First-principles data

cubic Mo (No. 229), under uniaxial compression along [110], all other stress components relaxed
functional: DFT-r2SCAN
min. Mo-Mo distance at max. stress (neighbors defined at zero strain): 2.57 Å
largest separation of initially neighboring molybdenum atoms at the highest stress reached: 3.33 Å

(11-26) twin boundary of MoP with the WC structure
functional: DFT-r2SCAN
d$_{min}$(Mo-Mo): 2.77 Å
minimum Mo-P internuclear distance: 2.32 Å
d$_{min}$(P-P): 2.89 Å